Simulation summary

Q: What does DFT-r2SCAN give for BaTl2 [P63/mmc]?
A: The N(EF) including spin-orbit coupling is 0.09 per eV per atom.

Task: estimate the DFT-HSE06 result for Br8 Cs1 Fe2 Tl1 [P-1, triclinic].
Answer: calculated band gap 2.91 eV